Computed values

tetragonal Pd5Ni3 [P4/mmm, No. 123], Ag_Ni (site 1 of 2), 16.7% Ag doping; PBEsol; lattice constant a 2.703 Å; lattice constant c 14.77 Å; mean distance from the doped site to its 12 nearest neighbours 2.706 Å; change in volume per atom 2.799 %
Tb2NiAs2 [P63/mmc], Ag substituting for Ni, 1 in 6; PBEsol; lattice constant a 4.096 Å; lattice constant c 14.02 Å; mean distance from the doped site to its 3 nearest neighbours 2.492 Å; change in volume per atom 2.034 %
orthorhombic WMoGe2Si2 [Amm2, No. 38]; r²SCAN; lattice constant a 4.616 Å; lattice constant b 4.621 Å; lattice constant c 7.992 Å
TaAl2 [Pnma], Mn substituting for Ta, 1 in 8; r²SCAN; lattice constant a 5.654 Å; lattice constant b 3.834 Å; lattice constant c 8.786 Å; mean distance from the doped site to its 12 nearest neighbours 2.813 Å; change in volume per atom -0.804 %
monoclinic Y4ScSe7 [Cm, No. 8], S_Se (site 5 of 7), on 1 of 21 sublattice sites; r²SCAN; lattice constant a 13.14 Å; lattice constant b 3.921 Å; lattice constant c 12.05 Å; mean distance from the doped site to its 5 nearest neighbours 2.866 Å; change in volume per atom -0.551 %
Ta3MoS6Se2 [Imm2], Sb substituting for S (site 2 of 3), 1 in 12; r2SCAN+D3(BJ); lattice constant a 3.317 Å; lattice constant b 24.91 Å; lattice constant c 5.745 Å; mean distance from the doped site to its 3 nearest neighbours 2.867 Å; change in volume per atom 1.158 %
rhombohedral In4Ga2AlP7 [R3m, No. 160]; r²SCAN; lattice constant a 4.039 Å; lattice constant c 69.52 Å
TaW3Se8 [P-6m2], Mo substituting for W (site 2 of 2), 1 in 9; rev-vdW-DF2; lattice constant a 3.340 Å; lattice constant c 26.02 Å; mean distance from the doped site to its 6 nearest neighbours 2.552 Å; change in volume per atom -0.046 %
tetragonal LaScRhSi2 [I-4m2, No. 119]; r²SCAN; lattice constant a 4.199 Å; lattice constant c 11.11 Å
cation-ordered rock-salt lithium orthoniobate, Al_Nb, on 1 of 4 sublattice sites; HSE06; lattice constant a 8.341 Å; mean distance from the doped site to its 3 nearest neighbours 1.878 Å; change in volume per atom -1.680 %
monoclinic Zr2Ti3Si4 [P21/c, No. 14]; r²SCAN; lattice constant a 6.825 Å; lattice constant b 6.817 Å; lattice constant c 6.637 Å
L12 TiRh3, Fe_Ti, on 1 of 8 sublattice sites; r²SCAN; lattice constant a 3.816 Å; mean distance from the doped site to its 12 nearest neighbours 2.683 Å; change in volume per atom -0.381 %